We ran r²SCAN on Ba6MgAu (I4/mmm) and found that its a-axis lattice constant is 5.990 Å, its unit-cell parameter c is 22.45 Å, its ρ is 4.309 g/cc and its average nearest-neighbor distance is 3.743 Å. We ran PBEsol on MgPdAu6 (I4/mmm) and found that its lowest optical phonon frequency at Γ (imaginary shown as negative) is 54.74 cm⁻¹, its 589 nm reflectivity is 60.11 %, its k at 589 nm is 3.238 and its k at 193 nm is 1.520. We ran r²SCAN on TaTi2SiC4 (P3m1) and found that its volume per atom is 12.7 Å3/atom. When Ga4BP4Sb (R3m) is calculated with r²SCAN, the mean density of states in a window of roughly ±0.2 eV centred on EF is 0.075 states/eV per atom. We ran rev-vdW-DF2 on Ge3Sb2Se2Te4 (R3m) and found that its formation energy per atom is -0.12 eV per atom. We ran r²SCAN on HgSnS (P3m1) and found that its formation energy per atom is -0.22 eV per atom. When Co2Pt (Cmcm) is calculated with MEAM (force field), the volume per atom is 12.8 Å3/atom. When InAlAsSb (Pmc21) is calculated with r2SCANh, the calculated smallest direct gap is 1.103 eV. We ran r²SCAN on Fe4Sb4Se3S (P1) (at p = 5 GPa) (remark: doubtful) and found that its hole effective mass (harmonic mean over directions) is 0.924 m0. We ran PBEsol on Sc2RuNi (P4/mmm) and found that its lowest optical phonon frequency at Γ (imaginary shown as negative) is 143.3 cm⁻¹. When RbErS2 (R-3m) (ε_[1-100] = +1%, uniaxial) is calculated with PBEsol, the magnetic moment per atom is 0.75 μB per atom. When BaCaPb (Pnma) (at p = 1 GPa) is calculated with HSE06, the calculated smallest direct gap is 0.670 eV. We ran rev-vdW-DF2 on AlVSe4 (P2/m) and found that its formation energy per atom is -0.62 eV per atom. When Mo6MnFeAl4C4 (Cm) (uniaxial [010] strain of +2.4%, laterally clamped) is calculated with PBEsol, the calculated bandgap is 0.00 eV. When ZrPtSn2S8 (C2/m) is calculated with LDA, the hole effective mass (harmonic mean over directions) is 0.888 m0. When a sheet of SnSe (+3% biaxial strain in its plane) is calculated with PBEsol, the average nearest-neighbor distance is 2.679 Å, the thickness excluding van der Waals radii is 2.684 Å, the d_min(Se–first shell) is 2.679 Å and the maximum distance from Se to its first-shell neighbors is 3.271 Å.